Calculated properties

Calculations on Moᵢ in silicon (with 1 × 10²⁰ cm⁻³ of charge-neutral defects) with r²SCAN + T-matrix and Boltzmann transport (remark: this method missed its lab check) yield a ⟨τph-def⁻¹⟩ at 1 THz (IFC perturbation only) of 0.027 ns⁻¹, a ⟨τph-def⁻¹⟩ at 1.5 THz (IFC perturbation only) of 0.16 ns⁻¹, a ⟨τph-def⁻¹⟩ at 2 THz (IFC perturbation only) of 0.70 ns⁻¹, a ⟨τph-def⁻¹⟩ at 3 THz (IFC perturbation only) of 14 ns⁻¹, a ⟨τph-def⁻¹⟩ at 4 THz (IFC perturbation only) of 120 ns⁻¹ and a ⟨τph-def⁻¹⟩ at 6 THz (IFC perturbation only) of 140 ns⁻¹.

With PBEsol (partly with r²SCAN force constants) + T-matrix and Boltzmann transport, we obtain for Mnᵢ in carbon in No. 227 (charge state +1, free-carrier scattering neglected, defect concentration 1 × 10²⁰ cm⁻³) (remark: the same calculation in r2SCAN missed its lab check on dopants that give free carriers; from a small supercell, whose images affect the defect strongly; rough, as a distortion around the defect is nearly unstable) a ⟨τph-def⁻¹⟩ at 4 THz (IFC perturbation only) of 43 ns⁻¹, a ⟨τph-def⁻¹⟩ at 6 THz (IFC perturbation only) of 450 ns⁻¹, a ⟨τph-def⁻¹⟩ at 8 THz (IFC perturbation only) of 160 ns⁻¹, a ⟨τph-def⁻¹⟩ at 12 THz (IFC perturbation only) of 220 ns⁻¹, a ⟨τph-def⁻¹⟩ at 16 THz (IFC perturbation only) of 220 ns⁻¹ and a ⟨τph-def⁻¹⟩ at 24 THz (IFC perturbation only) of 190 ns⁻¹.

With PBEsol (partly with r²SCAN force constants) + T-matrix and Boltzmann transport, we obtain for Sr_Si in 4H-silicon carbide (4H structure, k site of the Si sublattice, defect charge -2, 1e20 defects per cm³, phonon-carrier scattering excluded) (remark: the same calculation in r2SCAN missed its lab check on dopants that give free carriers; the defect's scattering is probably a little low; from a small supercell, whose images affect the defect strongly) a ⟨τph-def⁻¹⟩ at 2 THz (IFC perturbation only) of 1.1 ns⁻¹, a ⟨τph-def⁻¹⟩ at 3 THz (IFC perturbation only) of 10 ns⁻¹, a ⟨τph-def⁻¹⟩ at 4 THz (IFC perturbation only) of 240 ns⁻¹, a ⟨τph-def⁻¹⟩ at 6 THz (IFC perturbation only) of 110 ns⁻¹, a ⟨τph-def⁻¹⟩ at 8 THz (IFC perturbation only) of 130 ns⁻¹ and a ⟨τph-def⁻¹⟩ at 12 THz (IFC perturbation only) of 79 ns⁻¹.

Calculations on P_Al in alpha-alumina in No. 167 (charge state +2, free-carrier scattering neglected, defect concentration 1 × 10²⁰ cm⁻³) with PBEsol (partly with r²SCAN force constants) + T-matrix and Boltzmann transport (remark: the same calculation in r2SCAN missed its lab check on dopants that give free carriers; the defect's scattering is probably a little low) yield a ⟨τph-def⁻¹⟩ at 2 THz (IFC perturbation only) of 0.18 ns⁻¹, a ⟨τph-def⁻¹⟩ at 3 THz (IFC perturbation only) of 1.0 ns⁻¹, a ⟨τph-def⁻¹⟩ at 4 THz (IFC perturbation only) of 4.1 ns⁻¹, a ⟨τph-def⁻¹⟩ at 6 THz (IFC perturbation only) of 63 ns⁻¹, a ⟨τph-def⁻¹⟩ at 8 THz (IFC perturbation only) of 93 ns⁻¹ and a ⟨τph-def⁻¹⟩ at 12 THz (IFC perturbation only) of 130 ns⁻¹.

Calculations on Hᵢ in β-silicon nitride (charge state -1, free-carrier scattering neglected, defect concentration 1 × 10²⁰ cm⁻³) with HSE06 (partly with r²SCAN force constants) + T-matrix and Boltzmann transport (remark: the same calculation in r2SCAN missed its lab check on dopants that give free carriers; the defect's scattering is probably a little low; this method makes the pure crystal's conductivity far too high) yield a ⟨τph-def⁻¹⟩ at 2 THz (IFC perturbation only) of 0.30 ns⁻¹, a ⟨τph-def⁻¹⟩ at 3 THz (IFC perturbation only) of 2.9 ns⁻¹, a ⟨τph-def⁻¹⟩ at 4 THz (IFC perturbation only) of 4.6 ns⁻¹, a ⟨τph-def⁻¹⟩ at 6 THz (IFC perturbation only) of 34 ns⁻¹, a ⟨τph-def⁻¹⟩ at 8 THz (IFC perturbation only) of 65 ns⁻¹ and a ⟨τph-def⁻¹⟩ at 12 THz (IFC perturbation only) of 79 ns⁻¹.

With PBEsol (partly with r²SCAN force constants) + T-matrix and Boltzmann transport, we obtain for Zn on Ge's site in diamond-cubic Ge in Fd-3m (charge -2, no free-carrier scattering, 1e20 defects/cm³) (remark: the same calculation in r2SCAN missed its lab check on dopants that give free carriers; the host's gap nearly or wholly closes in this functional; sensitive to a small gap between the defect's levels) a ⟨τph-def⁻¹⟩ at 0.5 THz (IFC perturbation only) of 0.039 ns⁻¹, a ⟨τph-def⁻¹⟩ at 1 THz (IFC perturbation only) of 0.76 ns⁻¹, a ⟨τph-def⁻¹⟩ at 1.5 THz (IFC perturbation only) of 10 ns⁻¹, a ⟨τph-def⁻¹⟩ at 2 THz (IFC perturbation only) of 67 ns⁻¹, a ⟨τph-def⁻¹⟩ at 3 THz (IFC perturbation only) of 40 ns⁻¹ and a ⟨τph-def⁻¹⟩ at 4 THz (IFC perturbation only) of 2.8 ns⁻¹.

With r²SCAN + T-matrix and Boltzmann transport, we obtain for Cr_Ga in gallium nitride (defect conc. 1E20/cm3, q = +1, 2 unpaired e⁻, excl. free-carrier scattering) (remark: this method missed its lab check on dopants that give free carriers; the defect's scattering is probably a little low; leaves out scattering by the defect's spin or reorientation; the change in the bonds probably reaches beyond the atoms calculated) a ⟨τph-def⁻¹⟩ at 1 THz (IFC perturbation only) of 0.0072 ns⁻¹, a ⟨τph-def⁻¹⟩ at 1.5 THz (IFC perturbation only) of 0.040 ns⁻¹, a ⟨τph-def⁻¹⟩ at 2 THz (IFC perturbation only) of 0.14 ns⁻¹, a ⟨τph-def⁻¹⟩ at 3 THz (IFC perturbation only) of 0.78 ns⁻¹, a ⟨τph-def⁻¹⟩ at 4 THz (IFC perturbation only) of 3.3 ns⁻¹ and a ⟨τph-def⁻¹⟩ at 6 THz (IFC perturbation only) of 14 ns⁻¹.

With r²SCAN + T-matrix and Boltzmann transport, we obtain for W_Ga in beta-gallium oxide in No. 12 (q = +3 defects on Ga(oct) sites at 1E20/cm³, excl. free-carrier scattering) (remark: this method missed its lab check on dopants that give free carriers; the defect's scattering is probably a little low; the change in the bonds probably reaches beyond the atoms calculated) a ⟨τph-def⁻¹⟩ at 1.5 THz (IFC perturbation only) of 150 ns⁻¹, a ⟨τph-def⁻¹⟩ at 2 THz (IFC perturbation only) of 260 ns⁻¹, a ⟨τph-def⁻¹⟩ at 3 THz (IFC perturbation only) of 180 ns⁻¹, a ⟨τph-def⁻¹⟩ at 4 THz (IFC perturbation only) of 130 ns⁻¹ and a ⟨τph-def⁻¹⟩ at 6 THz (IFC perturbation only) of 120 ns⁻¹.

With PBEsol (partly with r²SCAN force constants) + T-matrix and Boltzmann transport, we obtain for Zr_Mg in magnesium oxide (charge state +2, free-carrier scattering neglected, defect concentration 1 × 10²⁰ cm⁻³) (remark: the same calculation in r2SCAN missed its lab check on dopants that give free carriers; the defect's scattering is probably a little low) a ⟨τph-def⁻¹⟩ at 2 THz (IFC perturbation only) of 0.086 ns⁻¹, a ⟨τph-def⁻¹⟩ at 3 THz (IFC perturbation only) of 0.61 ns⁻¹, a ⟨τph-def⁻¹⟩ at 4 THz (IFC perturbation only) of 2.0 ns⁻¹, a ⟨τph-def⁻¹⟩ at 6 THz (IFC perturbation only) of 13 ns⁻¹, a ⟨τph-def⁻¹⟩ at 8 THz (IFC perturbation only) of 98 ns⁻¹ and a ⟨τph-def⁻¹⟩ at 12 THz (IFC perturbation only) of 200 ns⁻¹.

Calculations on C_Al in aluminum nitride (charge state +1, free-carrier scattering neglected, defect concentration 1 × 10²⁰ cm⁻³) with r²SCAN + T-matrix and Boltzmann transport (remark: this method missed its lab check on dopants that give free carriers; the defect's scattering is probably a little low) yield a ⟨τph-def⁻¹⟩ at 2 THz (IFC perturbation only) of 0.046 ns⁻¹, a ⟨τph-def⁻¹⟩ at 3 THz (IFC perturbation only) of 0.34 ns⁻¹, a ⟨τph-def⁻¹⟩ at 4 THz (IFC perturbation only) of 1.5 ns⁻¹, a ⟨τph-def⁻¹⟩ at 6 THz (IFC perturbation only) of 13 ns⁻¹, a ⟨τph-def⁻¹⟩ at 8 THz (IFC perturbation only) of 64 ns⁻¹ and a ⟨τph-def⁻¹⟩ at 12 THz (IFC perturbation only) of 78 ns⁻¹.

With HSE06 (partly with r²SCAN force constants) + T-matrix and Boltzmann transport, we obtain for F_P in cubic boron phosphide (defect charge +1, spin moment 1 μB, off-site F configuration, n_def = 1×10²⁰ cm⁻³, scattering by free carriers excluded) (remark: the same calculation in r2SCAN missed its lab check on dopants that give free carriers; leaves out scattering by the defect's spin or reorientation; from a small supercell, whose images affect the defect strongly) a ⟨τph-def⁻¹⟩ at 1.5 THz (IFC perturbation only) of 0.41 ns⁻¹, a ⟨τph-def⁻¹⟩ at 2 THz (IFC perturbation only) of 1.7 ns⁻¹, a ⟨τph-def⁻¹⟩ at 3 THz (IFC perturbation only) of 89 ns⁻¹, a ⟨τph-def⁻¹⟩ at 4 THz (IFC perturbation only) of 54 ns⁻¹, a ⟨τph-def⁻¹⟩ at 6 THz (IFC perturbation only) of 140 ns⁻¹ and a ⟨τph-def⁻¹⟩ at 8 THz (IFC perturbation only) of 150 ns⁻¹.

Calculations on Zr_Sn in rutile tin dioxide in No. 136 (with 1 × 10²⁰ cm⁻³ of charge-neutral defects) with HSE06 (partly with r²SCAN force constants) + T-matrix and Boltzmann transport (remark: the same calculation in r2SCAN missed its lab check) yield a ⟨τph-def⁻¹⟩ at 1.5 THz (IFC perturbation only) of 0.20 ns⁻¹, a ⟨τph-def⁻¹⟩ at 2 THz (IFC perturbation only) of 1.4 ns⁻¹, a ⟨τph-def⁻¹⟩ at 3 THz (IFC perturbation only) of 45 ns⁻¹, a ⟨τph-def⁻¹⟩ at 4 THz (IFC perturbation only) of 24 ns⁻¹, a ⟨τph-def⁻¹⟩ at 6 THz (IFC perturbation only) of 10 ns⁻¹ and a ⟨τph-def⁻¹⟩ at 8 THz (IFC perturbation only) of 19 ns⁻¹.

Calculations on Ca on Ga's site in ZnInGaO4 in R3m (ordered model, charge -1, no free-carrier scattering, 1e20 defects/cm³) with r²SCAN + T-matrix and Boltzmann transport (remark: this method missed its lab check on dopants that give free carriers; the defect's scattering is probably a little low; the real, disordered material conducts heat much less well) yield a ⟨τph-def⁻¹⟩ at 0.5 THz (IFC perturbation only) of 0.0085 ns⁻¹, a ⟨τph-def⁻¹⟩ at 1 THz (IFC perturbation only) of 0.14 ns⁻¹, a ⟨τph-def⁻¹⟩ at 1.5 THz (IFC perturbation only) of 0.83 ns⁻¹, a ⟨τph-def⁻¹⟩ at 2 THz (IFC perturbation only) of 6.7 ns⁻¹, a ⟨τph-def⁻¹⟩ at 3 THz (IFC perturbation only) of 50 ns⁻¹ and a ⟨τph-def⁻¹⟩ at 4 THz (IFC perturbation only) of 51 ns⁻¹.

Calculations on Ca_Ga in gallium arsenide (charge state -1, free-carrier scattering neglected, defect concentration 1 × 10²⁰ cm⁻³) with PBEsol (partly with r²SCAN force constants) + T-matrix and Boltzmann transport (remark: the same calculation in r2SCAN missed its lab check on dopants that give free carriers; the defect's scattering is probably a little low; from a small supercell, whose images affect the defect strongly) yield a ⟨τph-def⁻¹⟩ at 0.5 THz (IFC perturbation only) of 0.41 ns⁻¹, a ⟨τph-def⁻¹⟩ at 1 THz (IFC perturbation only) of 200 ns⁻¹, a ⟨τph-def⁻¹⟩ at 1.5 THz (IFC perturbation only) of 55 ns⁻¹, a ⟨τph-def⁻¹⟩ at 2 THz (IFC perturbation only) of 85 ns⁻¹, a ⟨τph-def⁻¹⟩ at 3 THz (IFC perturbation only) of 55 ns⁻¹ and a ⟨τph-def⁻¹⟩ at 4 THz (IFC perturbation only) of 6.6 ns⁻¹.

With PBEsol (partly with r²SCAN force constants) + T-matrix and Boltzmann transport, we obtain for In on Al's site in AlSb in F-43m (neutral, 1e20 defects/cm³) (remark: the same calculation in r2SCAN missed its lab check) a ⟨τph-def⁻¹⟩ at 0.5 THz (IFC perturbation only) of 0.0032 ns⁻¹, a ⟨τph-def⁻¹⟩ at 1 THz (IFC perturbation only) of 0.10 ns⁻¹, a ⟨τph-def⁻¹⟩ at 1.5 THz (IFC perturbation only) of 6.4 ns⁻¹, a ⟨τph-def⁻¹⟩ at 2 THz (IFC perturbation only) of 14 ns⁻¹ and a ⟨τph-def⁻¹⟩ at 3 THz (IFC perturbation only) of 2.9 ns⁻¹.

With PBEsol (partly with r²SCAN force constants) + T-matrix and Boltzmann transport, we obtain for C_As in indium arsenide (charge state -1, free-carrier scattering neglected, defect concentration 1 × 10²⁰ cm⁻³) (remark: the same calculation in r2SCAN missed its lab check on dopants that give free carriers; the defect's scattering is probably a little low; the host's gap nearly or wholly closes in this functional) a ⟨τph-def⁻¹⟩ at 0.5 THz (IFC perturbation only) of 0.029 ns⁻¹, a ⟨τph-def⁻¹⟩ at 1 THz (IFC perturbation only) of 1.7 ns⁻¹, a ⟨τph-def⁻¹⟩ at 1.5 THz (IFC perturbation only) of 42 ns⁻¹ and a ⟨τph-def⁻¹⟩ at 2 THz (IFC perturbation only) of 67 ns⁻¹.

With HSE06 (partly with r²SCAN force constants) + T-matrix and Boltzmann transport, we obtain for Se_P in indium phosphide (charge state +1, free-carrier scattering neglected, defect concentration 1 × 10²⁰ cm⁻³) (remark: the same calculation in r2SCAN missed its lab check on dopants that give free carriers; the defect's scattering is probably a little low) a ⟨τph-def⁻¹⟩ at 0.5 THz (IFC perturbation only) of 0.0047 ns⁻¹, a ⟨τph-def⁻¹⟩ at 1 THz (IFC perturbation only) of 0.15 ns⁻¹, a ⟨τph-def⁻¹⟩ at 1.5 THz (IFC perturbation only) of 3.5 ns⁻¹, a ⟨τph-def⁻¹⟩ at 2 THz (IFC perturbation only) of 18 ns⁻¹ and a ⟨τph-def⁻¹⟩ at 3 THz (IFC perturbation only) of 5.2 ns⁻¹.

With HSE06 (partly with r²SCAN force constants) + T-matrix and Boltzmann transport, we obtain for W on B's site in BN in F-43m (neutral, 1 unpaired electron, 1e20 defects/cm³) (remark: the same calculation in r2SCAN missed its lab check; leaves out scattering by the defect's spin or reorientation; from a small supercell, whose images affect the defect strongly; the force constants are rough) a ⟨τph-def⁻¹⟩ at 3 THz (IFC perturbation only) of 0.72 ns⁻¹, a ⟨τph-def⁻¹⟩ at 4 THz (IFC perturbation only) of 2.9 ns⁻¹, a ⟨τph-def⁻¹⟩ at 6 THz (IFC perturbation only) of 90 ns⁻¹, a ⟨τph-def⁻¹⟩ at 8 THz (IFC perturbation only) of 170 ns⁻¹, a ⟨τph-def⁻¹⟩ at 12 THz (IFC perturbation only) of 180 ns⁻¹ and a ⟨τph-def⁻¹⟩ at 16 THz (IFC perturbation only) of 160 ns⁻¹.

Calculations on Sc_In in cubic indium oxide (indium site of C2 point symmetry, uncharged, [defect] = 1 × 10²⁶ m⁻³) with HSE06 (partly with r²SCAN force constants) + T-matrix and Boltzmann transport (remark: the same calculation in r2SCAN missed its lab check) yield a ⟨τph-def⁻¹⟩ at 0.5 THz (IFC perturbation only) of 0.00030 ns⁻¹, a ⟨τph-def⁻¹⟩ at 1 THz (IFC perturbation only) of 0.0072 ns⁻¹, a ⟨τph-def⁻¹⟩ at 1.5 THz (IFC perturbation only) of 0.050 ns⁻¹, a ⟨τph-def⁻¹⟩ at 2 THz (IFC perturbation only) of 0.21 ns⁻¹, a ⟨τph-def⁻¹⟩ at 3 THz (IFC perturbation only) of 1.5 ns⁻¹ and a ⟨τph-def⁻¹⟩ at 4 THz (IFC perturbation only) of 2.9 ns⁻¹.

With r²SCAN + T-matrix and Boltzmann transport, we obtain for Sn_Zn in zinc oxide (charge state +2, free-carrier scattering neglected, defect concentration 1 × 10²⁰ cm⁻³) (remark: this method missed its lab check on dopants that give free carriers; the defect's scattering is probably a little low; the change in the bonds probably reaches beyond the atoms calculated; the longest shear waves are probably too slow) a ⟨τph-def⁻¹⟩ at 0.5 THz (IFC perturbation only) of 0.052 ns⁻¹ and a ⟨τph-def⁻¹⟩ at 1 THz (IFC perturbation only) of 0.63 ns⁻¹.

Calculations on Alᵢ in cubic boron arsenide (charge state +1, free-carrier scattering neglected, defect concentration 1 × 10²⁰ cm⁻³) with PBEsol (partly with r²SCAN force constants) + T-matrix and Boltzmann transport (remark: the same calculation in r2SCAN missed its lab check on dopants that give free carriers; rough, as its electronic state depends on the k-points; the force constants are rough) yield a ⟨τph-def⁻¹⟩ at 1.5 THz (IFC perturbation only) of 0.45 ns⁻¹, a ⟨τph-def⁻¹⟩ at 2 THz (IFC perturbation only) of 1.6 ns⁻¹, a ⟨τph-def⁻¹⟩ at 3 THz (IFC perturbation only) of 12 ns⁻¹, a ⟨τph-def⁻¹⟩ at 4 THz (IFC perturbation only) of 71 ns⁻¹, a ⟨τph-def⁻¹⟩ at 6 THz (IFC perturbation only) of 110 ns⁻¹ and a ⟨τph-def⁻¹⟩ at 8 THz (IFC perturbation only) of 76 ns⁻¹.

Calculations on Al on Ge's site in zinc-blende GeSi in F-43m (ordered model, charge -1, no free-carrier scattering, 1e20 defects/cm³) with HSE06 (partly with r²SCAN force constants) + T-matrix and Boltzmann transport (remark: the same calculation in r2SCAN missed its lab check on dopants that give free carriers; the real, disordered material conducts heat much less well) yield a ⟨τph-def⁻¹⟩ at 0.5 THz (IFC perturbation only) of 0.0028 ns⁻¹, a ⟨τph-def⁻¹⟩ at 1 THz (IFC perturbation only) of 0.044 ns⁻¹, a ⟨τph-def⁻¹⟩ at 1.5 THz (IFC perturbation only) of 0.24 ns⁻¹, a ⟨τph-def⁻¹⟩ at 2 THz (IFC perturbation only) of 1.1 ns⁻¹, a ⟨τph-def⁻¹⟩ at 3 THz (IFC perturbation only) of 26 ns⁻¹ and a ⟨τph-def⁻¹⟩ at 4 THz (IFC perturbation only) of 18 ns⁻¹.

With r²SCAN + T-matrix and Boltzmann transport, we obtain for interstitial H in wurtzite BeO in P63mc (charge -1, no free-carrier scattering, 1e20 defects/cm³) (remark: this method missed its lab check on dopants that give free carriers; the defect's scattering is probably a little low) a ⟨τph-def⁻¹⟩ at 3 THz (IFC perturbation only) of 0.67 ns⁻¹, a ⟨τph-def⁻¹⟩ at 4 THz (IFC perturbation only) of 2.1 ns⁻¹, a ⟨τph-def⁻¹⟩ at 6 THz (IFC perturbation only) of 11 ns⁻¹, a ⟨τph-def⁻¹⟩ at 8 THz (IFC perturbation only) of 51 ns⁻¹, a ⟨τph-def⁻¹⟩ at 12 THz (IFC perturbation only) of 110 ns⁻¹ and a ⟨τph-def⁻¹⟩ at 16 THz (IFC perturbation only) of 120 ns⁻¹.